Computed values

monoclinic NiCo₂Ti₃Si₂Ge [Pm]; GGA-PBE; calculated band gap 0.00 eV